Computed values

Calculations on intermetallic Zn2AuAl in P4/mmm, no. 123 with GGA-PBEsol yield an atomic volume of 15.3 Å3/atom. Calculations on barium lutetium tantalate in P4/mmm, no. 123 with r²SCAN yield an atomic volume of 14.9 Å3/atom.